First-principles data

Task: estimate the rev-vdW-DF2 result for Ir1 Rh1 W6 in Pm-3.
Answer: cell volume per atom 16 Å³/atom

Task: estimate the HSE06+D3(BJ) result for C14H16Cl2N2O6 in P-1 (+2.4% biaxial strain in the (100) plane) (remark: doubtful).
Answer: hole conductivity effective mass (directional harmonic mean) 3.568 m0

Q: What does rev-vdW-DF2 give for Ag1 H4 N1 S4 W1 in I-4?
A: The electron effective mass m* is 2.07 m0.

Task: estimate the WC result for a sheet of Sn2SSe (+1.5% biaxial strain in its plane).
Answer: ionization potential (IP) 4.5 eV

Q: What does r²SCAN give for Au1 Ni1 Sn8 in C222 (-1% biaxial strain in the (001) plane)?
A: The cell volume per atom is 24 Å³/atom.

Task: estimate the LDA result for Ge4 Ti3 Zr2 in P2_1/c.
Answer: calculated E_gap 0.0 eV

Q: What does revTPSS give for Ge2 O8 Si1 Zr1 in P-42m (remark: doubtful: it includes the strain energy of another functional's geometry)?
A: The E_f is -2.2 eV/atom.

Q: What does LDA give for C4 Hf1 Nb1 Si2 in P3m1 (remark: doubtful: it includes the strain energy of another functional's geometry)?
A: The E_f is 0.0 eV/atom.